Relaxed structures from a DFT study of a Si vacancy near the interface of Si3N4 on Si(001)

They can include metastable forms and reference structures, such as a clean host or a free molecule. Learned potentials proposed many of the starting structures, and made any amorphous part.

A periodic cell (H18N72Si162), relaxed in r2SCAN:
252
Lattice="11.5491 0 0 0 11.5491 0 0.5542 0.4135 28.1478" pbc="T T T"
N 6.866 3.538 0.031
N 11.412 5.046 0.087
Si 6.583 8.959 0.051
N 6.576 10.647 0.139
H 0.099 6.014 0.268
N 4.042 3.951 0.455
N 4.163 0.228 0.579
Si 9.725 0.464 0.804
Si 9.94 4.557 0.984
Si 9.74 8.471 0.967
Si 2.486 3.476 1.139
Si 5.639 3.801 1.21
Si 2.554 11.526 1.241
Si 2.811 7.726 1.308
Si 5.647 11.413 1.422
Si 5.207 7.834 1.531
Si 9.97 2.368 2.22
Si 2.12 5.664 2.326
Si 9.77 6.39 2.371
Si 5.872 5.807 2.496
Si 9.628 10.199 2.482
Si 5.984 1.916 2.571
Si 2.154 9.631 2.565
Si 2.265 1.813 2.693
Si 5.7 9.665 2.932
Si 8.026 2.15 3.71
Si 0.181 6.038 3.686
Si 7.86 6.034 3.747
Si 0.199 2.135 3.779
Si 0.089 9.862 3.766
Si 3.952 5.756 3.874
Si 7.813 9.824 3.944
Si 4.136 1.914 4.048
Si 3.819 9.707 4.221
Si 0.166 4.093 5.094
Si 7.902 4.064 5.093
Si 0.149 7.892 5.134
Si 0.148 0.209 5.177
Si 7.867 0.254 5.201
Si 7.824 7.851 5.225
Si 4.023 3.909 5.286
Si 3.917 7.667 5.318
Si 3.978 0.102 5.482
Si 2.038 4 6.549
Si 5.994 4.001 6.54
Si 9.8 4.037 6.48
Si 9.779 7.798 6.527
Si 9.782 0.165 6.565
Si 1.987 7.795 6.62
Si 5.902 7.792 6.587
Si 1.983 0.174 6.676
Si 5.988 0.156 6.664
Si 9.769 2.142 7.879
Si 9.772 5.889 7.934
Si 5.937 9.717 7.941
Si 9.765 9.73 7.865
Si 2 2.124 7.971
Si 5.941 2.116 7.958
Si 2.008 5.871 7.973
Si 5.929 5.883 7.953
Si 2.023 9.732 7.951
Si 3.97 2.111 9.274
Si 7.874 2.13 9.289
Si 11.631 2.134 9.314
Si 3.97 5.891 9.286
Si 7.842 5.875 9.312
Si 3.98 9.727 9.266
Si 7.873 9.691 9.266
Si 11.636 9.689 9.278
Si 11.655 5.842 9.356
Si 7.875 11.683 10.513
Si 11.604 11.679 10.515
Si 3.97 11.681 10.554
Si 3.947 3.999 10.691
Si 3.969 7.802 10.658
Si 7.854 7.785 10.669
Si 11.662 7.775 10.682
Si 7.796 4 10.755
Si 11.65 3.971 10.808
Si 1.971 11.679 11.806
Si 5.956 11.705 11.82
Si 9.74 11.619 11.925
Si 2.041 7.777 12.04
Si 5.91 7.785 12.001
Si 2.084 4.014 12.141
Si 5.822 4.012 12.113
Si 9.754 7.7 12.063
Si 9.693 3.951 12.158
Si 2.008 9.819 13.208
Si 5.947 9.815 13.18
Si 2.03 1.939 13.278
Si 5.797 1.964 13.314
Si 9.78 9.691 13.272
Si 9.638 1.912 13.362
Si 5.774 5.951 13.503
Si 9.759 5.848 13.595
Si 2.133 5.945 13.562
Si 3.986 10.35 14.34
Si 3.903 1.246 14.546
Si 11.636 1.928 14.579
Si 7.861 9.63 14.576
Si 11.669 9.707 14.647
Si 7.655 1.723 14.704
Si 7.721 5.818 14.861
Si 11.754 5.867 14.966
Si 3.984 6.175 15.056
Si 4.027 8.525 15.775
Si 7.873 3.674 15.966
Si 11.504 11.625 15.978
Si 11.743 3.708 16.082
Si 7.753 7.826 16.102
Si 11.803 7.935 16.216
Si 7.664 11.318 16.17
Si 3.624 1.611 16.843
Si 5.882 8.847 17.163
H 9.585 9.744 17.153
N 6.283 10.654 17.168
Si 9.797 3.077 17.319
Si 9.711 8.252 17.313
Si 2.329 8.719 17.326
Si 9.582 0.578 17.352
Si 1.76 11.786 17.45
Si 1.723 3.004 17.822
Si 6.561 3.11 17.777
Si 5.36 0.343 17.983
N 2.049 10.251 18.24
N 2.792 7.456 18.447
N 1.181 1.475 18.588
N 6.487 1.562 18.597
N 5.55 7.97 18.688
N 9.883 3.981 18.881
H 11.629 7.143 18.862
N 6.808 4.337 18.976
N 1.463 4.364 18.956
H 6.406 7.853 19.225
H 4.721 11.271 19.168
Si 4.252 6.991 19.312
N 4.181 5.208 19.373
Si 1.41 7.335 19.471
N 11.099 9.902 19.493
Si 9.863 11.143 19.514
Si 9.798 8.706 19.627
Si 8.359 4.091 19.751
Si 11.421 4.213 19.786
Si 1.224 10.146 19.805
N 8.689 10.028 20.132
Si 0.581 1.281 20.213
Si 5.479 4.363 20.173
Si 2.623 4.914 20.174
Si 6.55 1.731 20.357
N 10.502 0.768 20.532
N 1.659 8.718 20.506
N 7.936 2.661 20.718
N 5.208 2.759 20.729
N 0.446 2.875 20.718
N 1.845 6.324 20.727
H 9.886 1.539 20.778
H 4.041 10.262 20.897
N 1.544 11.505 20.877
N 9.309 7.761 21.016
N 8.48 5.086 21.144
N 4.232 7.238 21.133
H 6.046 8.612 21.235
N 11.036 5.1 21.269
Si 2.627 7.733 21.482
N 6.054 0.597 21.574
H 6.597 5.87 21.606
Si 8.343 9.204 21.63
N 5.87 5.168 21.656
Si 9.685 6.184 21.722
N 3.181 4.398 21.759
N 6.619 9.219 21.82
N 4.021 10.44 21.902
Si 11.285 3.542 22.092
Si 8.346 3.659 22.085
Si 4.918 1.835 22.177
Si 4.354 5.749 22.18
Si 2.672 11.497 22.243
N 3.202 1.606 22.337
Si 5.726 10.601 22.34
N 9.826 2.872 22.486
H 11.61 8.786 22.47
Si 2.552 3.15 22.808
H 11.037 11.577 22.809
N 11.331 7.984 23.025
N 2.445 8.101 23.073
N 0.875 3.083 23.234
N 8.992 9.555 23.246
N 9.354 6.425 23.458
N 5.467 2.058 23.835
N 7.993 3.836 23.782
Si 9.855 8.107 23.844
N 2.136 10.865 23.821
N 10.92 11.54 23.823
N 8.252 0.974 23.885
N 4.271 5.978 23.892
Si 1.141 7.45 23.9
Si 9.128 2.445 23.974
N 6.076 10.853 24.04
N 1.404 5.808 24.057
H 4.475 7.939 24.236
Si 9.257 11.102 24.195
N 3.134 3.564 24.348
Si 2.703 9.264 24.294
Si 6.614 0.909 24.469
H 0.649 5.296 24.507
Si 8.434 5.354 24.524
Si 2.87 5.234 24.725
N 4.333 8.841 24.681
Si 12.019 2.769 24.849
Si 0.83 11.559 24.781
N 7.085 6.332 24.905
Si 5.534 5.668 25.016
N 10.316 2.516 25.126
Si 4.494 2.825 25.076
N 1.433 8.45 25.296
Si 5.579 9.785 25.306
N 1.327 1.508 25.533
N 10.133 8.42 25.561
N 5.266 4.171 25.792
N 11.98 4.127 25.887
N 8.834 10.856 25.87
N 9.154 4.903 26.05
N 6.596 1.031 26.211
N 11.925 10.727 26.151
N 3.949 1.761 26.322
Si 10.355 3.748 26.283
N 7.007 8.859 26.293
Si 11.701 9.049 26.258
Si 8.848 9.242 26.362
N 2.84 5.366 26.469
Si 6.794 7.098 26.462
N 4.76 10.595 26.532
N 5.214 6.548 26.566
Si 2.327 1.738 26.944
Si 8.02 0.404 27.049
Si 5.05 0.652 27.009
H 4.053 10.056 27.013
Si 4.462 5.091 27.067
Si 1.443 4.609 27.151
H 10.355 3.281 27.668
Si 8.596 5.092 27.708
N 7.806 6.594 27.712
Si 12.018 11.087 27.829
N 9.051 1.353 27.908
N 2.068 3.207 27.928
H 2.986 8.321 28.025
N 11.631 9.253 28.027
N 2.052 11.903 27.994
H 7.764 2.985 28.123
H 8.404 7.32 28.095
N 8.865 9.009 28.067

A periodic cell (H18N72Si162, charge +1, net moment 1 μB), relaxed in r2SCAN:
252
Lattice="11.5491 0 0 0 11.5491 0 0.5542 0.4135 28.1478" pbc="T T T"
N 6.859 3.539 0.023
Si 6.564 8.96 0.048
N 11.4 5.04 0.092
N 6.556 10.648 0.124
H 0.102 6.005 0.273
N 4.037 3.944 0.462
N 4.156 0.234 0.577
Si 9.715 0.463 0.8
Si 9.922 4.566 0.979
Si 9.72 8.473 0.968
Si 2.479 3.469 1.144
Si 5.64 3.805 1.21
Si 2.547 11.526 1.239
Si 2.814 7.729 1.321
Si 5.646 11.422 1.415
Si 5.21 7.838 1.543
Si 9.968 2.374 2.216
Si 2.124 5.667 2.337
Si 9.768 6.396 2.375
Si 5.884 5.811 2.503
Si 9.631 10.207 2.484
Si 5.993 1.924 2.575
Si 2.162 9.638 2.573
Si 2.266 1.812 2.703
Si 5.717 9.679 2.93
Si 8.037 2.163 3.722
Si 0.184 6.054 3.693
Si 0.199 2.149 3.787
Si 7.871 6.048 3.765
Si 0.097 9.877 3.767
Si 3.964 5.769 3.88
Si 7.827 9.841 3.954
Si 4.145 1.93 4.052
Si 3.838 9.729 4.218
Si 0.181 4.111 5.105
Si 7.929 4.08 5.112
Si 0.166 7.915 5.14
Si 0.164 0.221 5.187
Si 7.893 0.268 5.219
Si 7.852 7.874 5.241
Si 4.045 3.926 5.295
Si 3.947 7.692 5.313
Si 4.003 0.119 5.487
Si 9.828 4.062 6.512
Si 9.809 0.175 6.592
Si 2.062 4.027 6.555
Si 6.018 4.027 6.552
Si 2.02 7.833 6.609
Si 5.928 7.825 6.594
Si 9.809 7.833 6.553
Si 2.01 0.196 6.68
Si 6.012 0.18 6.675
Si 9.812 2.153 7.9
Si 9.806 9.751 7.925
Si 2.038 2.148 7.974
Si 5.976 2.142 7.968
Si 2.054 5.919 7.96
Si 5.965 5.92 7.959
Si 9.815 5.931 7.962
Si 5.97 9.745 7.958
Si 2.064 9.757 7.96
Si 4.007 2.143 9.28
Si 7.912 2.149 9.297
Si 11.684 2.149 9.332
Si 4.007 5.937 9.287
Si 7.871 5.926 9.329
Si 7.89 9.72 9.31
Si 11.708 9.726 9.327
Si 4.017 9.762 9.286
Si 11.73 5.91 9.361
Si 7.911 0.17 10.55
Si 4.016 0.171 10.57
Si 11.697 0.162 10.579
Si 3.995 4.046 10.683
Si 7.859 4.035 10.736
Si 4.013 7.837 10.683
Si 7.872 7.816 10.729
Si 11.738 7.818 10.746
Si 11.735 4.027 10.767
Si 2.074 0.18 11.895
Si 5.981 0.197 11.855
Si 9.796 11.666 11.937
Si 2.142 4.027 12.138
Si 5.879 4.026 12.081
Si 9.793 4.064 12.085
Si 2.138 7.837 12.125
Si 5.911 7.819 12.081
Si 9.8 7.768 12.092
Si 9.797 2.048 13.245
Si 5.957 9.877 13.24
Si 5.822 2.017 13.328
Si 9.817 9.752 13.317
Si 2.117 9.886 13.324
Si 2.161 2 13.368
Si 5.881 5.904 13.533
Si 2.135 5.927 13.583
Si 9.806 5.91 13.59
Si 7.829 2.042 14.493
Si 4.078 10.387 14.543
Si 11.715 2.024 14.572
Si 7.866 9.689 14.614
Si 11.728 9.77 14.681
Si 3.998 1.586 14.847
Si 7.805 5.838 14.903
Si 11.767 5.927 14.985
Si 4.027 5.971 15.039
Si 7.961 11.694 15.799
Si 4.115 8.443 15.903
Si 11.611 11.719 15.967
Si 7.864 3.737 16.071
Si 11.73 3.787 16.088
Si 7.8 7.859 16.127
Si 11.844 7.994 16.235
Si 3.983 3.46 16.58
H 9.606 9.812 17.123
Si 9.705 0.694 17.31
Si 9.801 3.17 17.279
Si 9.752 8.327 17.311
Si 1.895 0.302 17.422
Si 5.918 8.525 17.392
Si 2.364 8.727 17.37
Si 6.193 3.185 17.647
Si 6.52 11.666 17.552
Si 1.781 3.266 17.753
N 6.112 10.142 18.149
N 2.109 10.307 18.231
N 6.406 1.509 18.511
N 1.5 1.634 18.523
N 2.784 7.459 18.5
N 5.631 7.438 18.705
N 9.807 4.003 18.871
N 6.657 4.308 18.936
N 1.341 4.517 18.936
H 11.6 7.209 18.884
H 6.458 6.948 19.032
H 6.069 10.05 19.165
N 4.024 5.108 19.409
Si 4.178 6.844 19.376
N 11.139 9.915 19.438
Si 9.924 11.17 19.448
Si 1.377 7.36 19.51
Si 9.82 8.737 19.622
Si 8.233 4.075 19.68
Si 11.333 4.26 19.765
Si 1.254 10.18 19.792
Si 0.732 1.376 20.113
N 8.759 10.097 20.148
Si 5.366 4.296 20.167
Si 2.48 4.904 20.247
N 10.627 0.877 20.304
Si 6.456 1.694 20.283
H 10.003 1.642 20.542
N 1.674 8.758 20.516
N 7.845 2.638 20.645
N 5.109 2.692 20.68
N 0.49 2.946 20.68
N 1.77 6.356 20.785
N 1.579 11.55 20.83
H 3.99 10.251 20.891
N 9.281 7.772 20.977
N 8.395 5.071 21.084
N 4.182 7.186 21.164
N 10.959 5.1 21.264
H 6.033 8.5 21.312
N 6.004 0.565 21.53
Si 2.599 7.744 21.515
N 5.78 5.092 21.646
H 6.546 5.753 21.602
Si 8.336 9.222 21.602
Si 9.601 6.173 21.684
N 6.604 9.243 21.716
N 3.096 4.385 21.796
N 3.986 10.413 21.898
Si 8.306 3.623 22.016
Si 11.252 3.529 22.065
Si 4.879 1.805 22.163
Si 4.295 5.708 22.205
Si 2.648 11.488 22.249
Si 5.695 10.581 22.317
N 3.168 1.59 22.362
N 9.79 2.817 22.399
H 11.594 8.806 22.512
Si 2.506 3.125 22.836
H 11.026 11.574 22.803
N 11.306 7.984 23.033
N 2.415 8.095 23.1
N 0.825 3.062 23.224
N 8.963 9.549 23.227
N 9.294 6.431 23.416
N 7.985 3.827 23.719
N 5.442 2.046 23.814
Si 9.822 8.098 23.831
N 2.099 10.85 23.814
N 10.893 11.532 23.813
N 8.223 0.959 23.854
Si 9.104 2.43 23.916
N 4.228 5.959 23.906
Si 1.107 7.441 23.918
N 6.049 10.837 24.018
N 1.363 5.799 24.077
Si 9.228 11.093 24.179
H 4.436 7.921 24.258
Si 2.672 9.256 24.316
N 3.091 3.546 24.368
Si 6.59 0.896 24.451
H 0.606 5.29 24.528
Si 8.395 5.345 24.488
Si 2.83 5.218 24.743
N 4.307 8.834 24.687
Si 11.985 2.756 24.847
Si 0.798 11.551 24.781
N 7.046 6.32 24.885
Si 5.5 5.653 25.019
N 10.278 2.523 25.08
Si 4.469 2.809 25.071
N 1.405 8.442 25.314
Si 5.558 9.777 25.301
N 1.296 1.497 25.533
N 10.1 8.41 25.551
N 5.242 4.152 25.789
N 11.949 4.102 25.899
N 8.808 10.848 25.853
N 9.119 4.903 26.015
N 11.891 10.721 26.15
N 6.578 1.024 26.192
N 3.927 1.743 26.314
Si 10.31 3.74 26.256
N 6.983 8.852 26.284
Si 11.668 9.043 26.262
Si 6.769 7.089 26.448
Si 8.821 9.237 26.355
N 2.815 5.352 26.482
N 4.744 10.59 26.527
N 5.192 6.532 26.566
Si 2.308 1.727 26.942
Si 8.004 0.4 27.034
Si 5.037 0.646 27.005
H 4.038 10.05 27.01
Si 4.443 5.075 27.07
Si 1.418 4.589 27.16
H 10.267 3.268 27.637
Si 8.583 5.095 27.686
N 7.789 6.594 27.692
Si 12.002 11.081 27.829
N 9.041 1.337 27.899
N 2.057 3.193 27.935
H 2.989 8.327 28.037
N 11.609 9.249 28.028
N 2.04 11.892 27.995
H 7.755 2.986 28.116
H 8.384 7.323 28.077
N 8.846 9.011 28.063

A periodic cell (H18N72Si162, charge +2), relaxed in r2SCAN:
252
Lattice="11.5491 0 0 0 11.5491 0 0.5542 0.4135 28.1478" pbc="T T T"
N 6.865 3.537 0.026
N 11.406 5.039 0.094
Si 6.57 8.96 0.055
N 6.561 10.649 0.127
H 0.105 6.006 0.269
N 4.042 3.943 0.466
N 4.161 0.233 0.581
Si 9.721 0.463 0.803
Si 9.929 4.564 0.982
Si 9.725 8.471 0.974
Si 2.485 3.468 1.147
Si 5.646 3.803 1.213
Si 2.553 11.525 1.243
Si 2.816 7.728 1.321
Si 5.651 11.422 1.419
Si 5.212 7.837 1.545
Si 9.973 2.374 2.218
Si 2.127 5.666 2.336
Si 9.771 6.395 2.376
Si 5.888 5.811 2.503
Si 9.634 10.208 2.486
Si 5.998 1.923 2.578
Si 2.165 9.636 2.574
Si 2.269 1.811 2.706
Si 5.72 9.678 2.932
Si 8.043 2.164 3.722
Si 0.187 6.055 3.693
Si 0.203 2.15 3.788
Si 7.874 6.049 3.763
Si 0.1 9.878 3.766
Si 3.967 5.77 3.878
Si 7.83 9.842 3.953
Si 4.15 1.93 4.052
Si 3.84 9.73 4.217
Si 0.183 4.113 5.105
Si 7.932 4.082 5.109
Si 0.168 7.917 5.137
Si 0.166 0.222 5.186
Si 7.896 0.269 5.216
Si 7.854 7.876 5.237
Si 4.048 3.927 5.292
Si 3.949 7.692 5.309
Si 4.006 0.119 5.486
Si 6.021 4.029 6.547
Si 9.828 4.065 6.511
Si 9.811 7.837 6.549
Si 9.81 0.175 6.589
Si 2.064 4.029 6.552
Si 2.022 7.835 6.604
Si 5.93 7.828 6.588
Si 2.013 0.197 6.678
Si 6.015 0.181 6.671
Si 9.811 2.154 7.895
Si 5.966 5.923 7.95
Si 9.805 9.753 7.923
Si 5.977 2.144 7.961
Si 2.039 2.15 7.969
Si 2.057 5.923 7.954
Si 9.813 5.937 7.958
Si 5.971 9.747 7.953
Si 2.067 9.758 7.956
Si 4.009 2.146 9.272
Si 7.91 2.151 9.292
Si 11.683 2.151 9.324
Si 4.011 5.942 9.277
Si 7.867 5.934 9.323
Si 7.888 9.723 9.309
Si 11.71 9.728 9.322
Si 4.02 9.764 9.28
Si 11.731 5.915 9.351
Si 7.909 0.173 10.548
Si 4.017 0.174 10.562
Si 11.697 0.164 10.57
Si 7.857 4.04 10.723
Si 3.999 4.051 10.67
Si 4.018 7.839 10.676
Si 7.867 7.822 10.73
Si 11.738 7.82 10.74
Si 11.73 4.033 10.752
Si 2.075 0.183 11.885
Si 5.976 0.199 11.854
Si 9.798 11.668 11.928
Si 2.14 4.04 12.113
Si 5.881 4.034 12.07
Si 9.79 4.073 12.07
Si 2.144 7.835 12.115
Si 5.904 7.825 12.091
Si 9.8 7.766 12.082
Si 9.789 2.056 13.225
Si 2.171 2.017 13.339
Si 5.84 2.026 13.318
Si 9.807 9.75 13.302
Si 2.12 9.887 13.31
Si 5.955 9.89 13.254
Si 5.887 5.903 13.535
Si 2.131 5.925 13.572
Si 9.801 5.911 13.581
Si 7.838 2.043 14.498
Si 11.721 2.071 14.531
Si 7.871 9.687 14.617
Si 4.061 10.37 14.559
Si 11.728 9.738 14.653
Si 4.005 1.644 14.821
Si 7.81 5.839 14.905
Si 11.762 5.929 14.97
Si 4.022 5.956 15.026
Si 7.982 11.69 15.798
Si 4.114 8.419 15.908
Si 11.573 11.729 15.855
Si 7.87 3.738 16.072
Si 11.726 3.8 16.083
Si 7.801 7.86 16.13
Si 11.828 7.982 16.23
Si 3.994 3.497 16.591
H 9.62 9.817 17.128
Si 9.728 0.7 17.319
Si 9.808 3.176 17.282
Si 9.747 8.331 17.321
Si 5.92 8.519 17.396
Si 2.342 8.686 17.353
Si 1.659 11.784 17.48
Si 6.549 11.659 17.564
Si 6.207 3.186 17.651
Si 1.782 3.29 17.737
N 6.109 10.142 18.148
N 2.05 10.295 18.215
N 6.42 1.507 18.509
N 1.483 1.617 18.5
N 2.78 7.451 18.503
N 5.63 7.44 18.712
N 9.815 4 18.873
N 6.665 4.305 18.938
N 1.347 4.511 18.937
H 11.607 7.21 18.892
H 6.463 6.997 19.085
H 6.03 10.054 19.162
N 4.029 5.101 19.406
Si 4.182 6.838 19.383
Si 1.382 7.35 19.525
N 11.139 9.907 19.467
Si 9.928 11.164 19.472
Si 9.811 8.731 19.635
Si 8.239 4.072 19.686
Si 11.338 4.258 19.77
Si 1.244 10.167 19.835
Si 0.739 1.372 20.142
Si 5.372 4.29 20.17
N 8.756 10.098 20.155
N 10.636 0.88 20.31
Si 6.464 1.689 20.289
Si 2.491 4.895 20.255
N 1.696 8.748 20.524
H 10.014 1.64 20.57
N 7.854 2.633 20.645
N 5.114 2.684 20.676
N 0.508 2.946 20.682
N 1.778 6.346 20.793
N 1.591 11.546 20.839
H 4 10.257 20.898
N 9.276 7.767 20.98
N 8.404 5.066 21.088
N 4.192 7.176 21.167
N 10.966 5.096 21.266
H 6.028 8.477 21.357
N 6.011 0.559 21.53
Si 2.613 7.731 21.531
N 5.79 5.084 21.646
H 6.559 5.74 21.607
Si 8.335 9.216 21.617
Si 9.607 6.17 21.693
N 6.604 9.24 21.715
N 3.109 4.375 21.799
N 3.994 10.409 21.906
Si 8.316 3.618 22.021
Si 11.263 3.528 22.073
Si 4.889 1.801 22.169
Si 4.307 5.696 22.214
Si 5.703 10.578 22.327
Si 2.664 11.483 22.272
N 3.176 1.587 22.364
N 9.801 2.81 22.396
H 11.601 8.822 22.549
Si 2.516 3.121 22.846
H 11.034 11.565 22.809
N 11.312 7.98 23.035
N 2.422 8.09 23.11
N 0.835 3.056 23.227
N 8.97 9.544 23.232
N 9.303 6.426 23.421
N 7.997 3.822 23.72
N 5.451 2.044 23.815
Si 9.829 8.093 23.842
N 2.106 10.844 23.824
N 10.9 11.524 23.818
N 8.231 0.955 23.854
Si 9.114 2.424 23.919
N 4.238 5.954 23.91
Si 1.112 7.435 23.927
N 6.056 10.834 24.024
N 1.371 5.792 24.077
Si 9.235 11.09 24.187
H 4.446 7.916 24.268
Si 2.68 9.248 24.331
N 3.1 3.543 24.374
Si 6.599 0.893 24.457
H 0.617 5.284 24.538
Si 8.403 5.34 24.496
Si 2.838 5.216 24.749
N 4.316 8.83 24.691
Si 0.804 11.548 24.791
Si 11.994 2.753 24.852
N 7.055 6.317 24.887
Si 5.51 5.649 25.025
N 10.288 2.519 25.081
Si 4.479 2.806 25.079
N 1.409 8.436 25.321
Si 5.567 9.773 25.31
N 1.305 1.494 25.536
N 10.105 8.407 25.557
N 5.251 4.149 25.794
N 11.957 4.101 25.901
N 8.814 10.846 25.858
N 9.126 4.897 26.019
N 6.585 1.023 26.196
N 11.897 10.717 26.157
N 3.934 1.739 26.317
Si 10.318 3.735 26.261
N 6.989 8.85 26.287
Si 11.674 9.039 26.272
Si 8.826 9.235 26.362
N 2.822 5.351 26.485
Si 6.777 7.088 26.452
N 4.749 10.588 26.531
N 5.2 6.53 26.568
Si 2.316 1.724 26.948
Si 8.011 0.4 27.04
Si 5.044 0.643 27.01
H 4.049 10.047 27.021
Si 4.449 5.074 27.076
Si 1.425 4.588 27.163
H 10.279 3.262 27.641
Si 8.589 5.092 27.69
N 7.798 6.592 27.695
Si 12.008 11.079 27.837
N 9.049 1.338 27.901
N 2.064 3.192 27.938
H 2.992 8.327 28.037
N 11.616 9.246 28.036
N 2.046 11.89 27.998
H 7.761 2.983 28.12
H 8.39 7.321 28.084
N 8.851 9.011 28.069
